Computed values

According to B2GP-PLYP-D3(BJ)//ωB97X-D3(BJ), the gas-phase dissociative ionization e⁻ + SnMeCl3 → SnMeCl2 + Cl⁺ + 2 e⁻ (remark: not checked against measurements) has a thermochemical threshold at 0 K of 16.62 eV.
At the ωB97M-V//ωB97X-D3(BJ) level, the gas-phase dissociative electron attachment e⁻ + AlH2(NEt2) → AlH2 + NEt2⁻ (remark: not checked against measurements) shows a thermochemical threshold at 0 K of 3.39 eV.
According to B2GP-PLYP-D3(BJ)//ωB97X-D3(BJ), the gas-phase dissociative ionization e⁻ + InMe3(thf) → InMe3⁺ + THF + 2 e⁻ (thf: tetrahydrofuran) (remark: not checked against measurements) has a thermochemical threshold at 0 K of 8.58 eV.
According to PBE0-D3(BJ)//ωB97X-D3(BJ), gas-phase negative ion formation via e⁻ + SnFCl2 → SnFCl + Cl⁻ (remark: not checked against measurements) has a thermochemical threshold at 0 K of -1.72 eV.
According to B2GP-PLYP-D3(BJ)//ωB97X-D3(BJ), the process e⁻ + Ir(CO)(N2) → Ir(CO)⁻ + N2 (DEA, gas phase) (remark: not checked against measurements; includes a large, rough spin-orbit shift) has a thermochemical threshold at 0 K of -0.30 eV.
According to ωB97M-V//ωB97X-D3(BJ), the gas-phase dissociative ionization e⁻ + GeCl4(NMe3) → GeCl3(NMe3) + Cl⁺ + 2 e⁻ (remark: not checked against measurements) has a thermochemical threshold at 0 K of 16.25 eV.
According to r²SCAN-D4//ωB97X-D3(BJ), the gas-phase dissociative electron attachment e⁻ + As(vinyl) → As + C2H3⁻ (remark: not checked against measurements) has a thermochemical threshold at 0 K of 2.40 eV.
At the B2GP-PLYP-D3(BJ)//ωB97X-D3(BJ) level, the dissociative attachment process e + SiF4 → F + SiF3⁻ in the gas phase (remark: not checked against measurements) shows a thermochemical threshold at 0 K of 4.64 eV.
At the B2GP-PLYP-D3(BJ)//ωB97X-D3(BJ) level, the gas-phase dissociative electron attachment e⁻ + SnH3Me → SnH3 + CH3⁻ (remark: not checked against measurements) shows a thermochemical threshold at 0 K of 2.93 eV.
According to CCSD(T)//ωB97X-D3(BJ), the electron-induced loss of a singly charged hydrogen cation from gas-phase TeHBr leaving neutral TeBr and 2 free electrons (remark: not checked against measurements) has a thermochemical threshold at 0 K of 16.15 eV.
According to B2GP-PLYP-D3(BJ)//ωB97X-D3(BJ), the gas-phase ion-pair formation e⁻ + Fe(CO)3(NCMe) → Fe(CO)3⁻ + MeCN⁺ + e⁻ (NCMe: acetonitrile) (remark: not checked against measurements; spin-contaminated; a ground state's spin is unsure) has a thermochemical threshold at 0 K of 11.47 eV.
At the PBE0-D3(BJ)//ωB97X-D3(BJ) level, gas-phase negative ion formation via e⁻ + MoCl(OH) → Mo(OH) + Cl⁻ (remark: not checked against measurements) shows a thermochemical threshold at 0 K of 0.68 eV.